Formula  Functional  Remark  Minimum bond length from adsorbed-species scandium to surface silicon [Å]  Minimum Sc-Sc bond length between adsorbate and surface [Å]  Minimum bond length from adsorbed-species carbon to surface scandium [Å]  Minimum bond length from adsorbed-species hydrogen to surface scandium [Å]  Length of the longest Sc-C bond within the adsorbed species [Å]  Longest C–C bond in the adsorbed species [Å]
Sc(cyclo[C(CH2)CHCHCHCH]) adsorbed on Sc/Si-terminated ScSi(010) (axes c < a < b)  rev-vdW-DF2  the program warned about an electronic state  2.61  3.22  2.44  2.27  2.60  1.47